Ba₂Bi₃ [Immm], (010)-oriented surface, 7.8 Å thick / GGA-PBEsol / vacuum work function 3.89 eV
HfSeS, two-dimensional (2D) nanosheet / optB88-vdW (remark: doubtful: it includes the strain energy of another functional's geometry) / enthalpy of mixing from the two-dimensional end members HfS₂ and HfSe₂ of the same structure type 2.519 meV atom⁻¹